DFT results

HISS run on La2TiIr4Ge3 [P-4m2], neutral La interstitial, 30-atom cell (remark: doubtful: the average over energy may be far from the value at the Fermi level itself, and can even change the other way) finished: density of electronic states g(E) within roughly 0.4 eV on either side of the Fermi level = 0.381 states/eV per atom